Computed values

silicon-III, uniaxial strain ∥ [110]: -1.5%
functional: r²SCAN
volumetric mass density: 2.564 g cm⁻³
mean distance to the closest neighbouring atom: 2.316 Å
distance from silicon to the closest atom in its first coordination shell: 2.315 Å
maximum distance from Si to its first-shell neighbors: 2.392 Å
average strain perpendicular to the loading direction: 0.281 %
lab value: Si (Si-III (gamma), cubic, Ia-3): density = 2.559 g/cm³ (metastable, after pressure release)

BaSiF6 in Fm-3m
functional: rSCAN
theoretical Eg (direct): 7.746 eV

Pb7S3SeTe3 in R3m, #160
functional: r²SCAN
a: 4.415 Å
unit cell dimension c: 75.57 Å
volumetric mass density: 7.841 g cm⁻³
mean distance to the closest neighbouring atom: 3.100 Å
distance from sulfur to the closest atom in its first coordination shell: 3.014 Å
maximum distance from S to its first-shell neighbors: 3.033 Å

thortveitite-type manganese pyrovanadate, (001) biaxial strain, ε = -0.8%
functional: r2SCAN+rVV10
magnetic moment per atom: 0.91 Bohr magnetons per atom

HfSnPt2S8 in P2/m, +1% biaxial strain in the (001) plane
functional: r2SCAN+rVV10
mean atomic volume: 21.1 Å³ per atom

InAlP2 in P3m1
functional: r²SCAN
hole effective mass mh* harmonically averaged over directions: 0.337 m0

Cr3Al4 in I4/mmm, #139
functional: PET-OMat-S (machine-learned potential)
mean atomic volume: 13.6 Å³ per atom

zinc oxide in R3m, #160, constrained to the MgO lattice
functional: HSE
theoretical Eg (direct): 2.481 eV
lab value: unstrained ZnO (wurtzite, P63mc): band gap = 3.2 eV

Zr2PdS6 in P-1, #2
functional: rev-vdW-DF2
theoretical bandgap: 0.57 eV

In4Bi in P-3m1, #164
functional: TM
mean atomic volume: 26.4 Å³ per atom

Al2SSe2 in I41md, #109
functional: rSCAN
electron effective mass m*: 0.41 m0

TiBi2FeO6 in R-3, #148
functional: LAK
magnetic moment per atom: 0.40 Bohr magnetons per atom

TaW2SiGe in Pmc21, #26
functional: r²SCAN
density of states within about 0.4 eV of the Fermi energy: 0.552 states/eV per atom

Ti2CoVSi2 in R3m, #160
functional: SevenNet-0 (machine-learned potential)
GH: 45.63 GPa
Hill Young's modulus EH: 124.4 GPa
elastic stiffness coefficient c11: 217.1 GPa
elastic stiffness coefficient c12: 150.0 GPa
elastic stiffness coefficient c13: 97.40 GPa
elastic stiffness coefficient c33: 245.4 GPa

CoPtPdSi3 in P4mm, #99
functional: MACE-MPA-0 (machine-learned potential)
remark: doubtful: it relaxed to a cell whose proportions differ from the given one's by over 8%
mean atomic volume: 12.9 Å³ per atom

Mg3Zn3S4Se2 in P3m1, #156
functional: HSE
mean atomic volume: 22.4 Å³ per atom

PbZn3SeTe3 in Amm2, #38
functional: r²SCAN
heat of formation: -0.44 eV per atom

MgZrIrIn in F-43m
functional: HSE
mean atomic volume: 17.8 Å³ per atom

Sr2CaMgCu4P4 in C2/m, #12
functional: BEEF-vdW
density of states within about 0.4 eV of the Fermi energy: 0.122 states/eV per atom

Cs4MgCdSn2 in C2/m, #12
functional: HSE
theoretical bandgap: 0.69 eV

LiCaBi in P63/mmc, #194
functional: LDA
mean atomic volume: 24.2 Å³ per atom

VCrPt6 in P4/mmm, #123, (001) biaxial strain, ε = +1.5%
functional: LDA
magnetic moment per atom: 0.48 Bohr magnetons per atom

InAl5P6 in C222, -2.25% biaxial strain in the (001) plane, other dimensions held
functional: LDA
hole effective mass mh* harmonically averaged over directions: 0.336 m0

PtCoAl in P63/mmc, #194
functional: r²SCAN
remark: doubtful
elastic-constant Debye temperature TD: 379.4 K